DFT-r2SCAN run on Be2Si2As3P (C2), (30-1) surface finished: surface energy per unit area = 1.1 J m-2
DFT-r2SCAN run on Sm2MgSe4 (Fd-3m, no. 227) finished: ρ = 5.17 g/cm³, decomposition energy (negative if stable) = 35 meV atom⁻¹
Boltzmann equation in r2SCAN run on La2(CN2)NCl (Cmmm, no. 65) finished: Wigner coherence term as a fraction of the total lattice thermal conductivity at room temperature (r2SCAN, Boltzmann transport) = 5.23 %, ratio of κL in the most conductive direction to that in the least conductive at room temperature (Boltzmann transport, r²SCAN) = 2.46, 300 K lattice thermal conductivity (LTC) in the lowest-κ direction from r2SCAN Boltzmann transport calculations = 2.43 W/(m·K), mean relative phonon linewidth at room temperature (BTE, r2SCAN) = 2.13 %, average lattice thermal conductivity at room temperature (r2SCAN) = 3.68 W/(m·K)
DFT-HSE06 run on ScGaN2 (Pmc21) finished: computed minimum direct band gap = 3.73 eV, computed Eg (with SOC) = 3.65 eV
Boltzmann equation in the hybrid HSE06 run on BiMoO4 (Cmcm, no. 63) (remark: without scattering by electrons; metallic, and in good metals electrons carry most of the heat; the lattice part leaves out scattering by electrons, so may be too high) finished: max/min LTC anisotropy at room temperature (DFT-HSE06 + BTE) = 2.84, lattice thermal conductivity along the least conductive direction at room temperature (BTE, HSE06) = 1.78 W/(m·K), HSE06 lattice thermal conductivity κ_lat at room temperature, averaged over x, y and z = 3.27 W/(m·K)
DFT-r2SCAN run on Hf2ZnN (Cmcm, no. 63) finished: cell volume per atom = 15 Å3/atom
G₀W₀@r2SCAN run on ordered Sc0.25Al0.75N (Cm, no. 8) finished: computed spin-orbit-corrected G0W0 minimum direct gap = 5.57 eV, computed Eg,dir − Eg (G0W0+SOC) = 0.14 eV
DFT-r2SCAN run on TiMoS3 (P21/m) finished: bulk elastic modulus = 95 GPa